{"compound": "CTe₂ (carbon ditelluride)", "space_group": "Pbcn, orthorhombic", "system": "at 1 GPa", "method": "r2SCAN+D3(BJ)", "lowest optical phonon at the zone centre (negative if imaginary) [cm⁻¹]": 11.10}
{"compound": "BaSbTe₂F", "space_group": "P4/mmm, tetragonal", "method": "PET-MAD-S 1.6 (machine-learned potential)", "lowest optical phonon at the zone centre (negative if imaginary) [cm⁻¹]": -85.98}
{"compound": "Nb₂RuTi₃", "space_group": "P6₃/mmc, hexagonal", "method": "PBEsol", "lowest optical phonon at the zone centre (negative if imaginary) [cm⁻¹]": 120.5}
{"compound": "K2GeClBr5", "space_group": "I4mm", "method": "PET-OMat-S (machine-learned potential)", "lowest optical phonon at the zone centre (negative if imaginary) [cm⁻¹]": -32.08}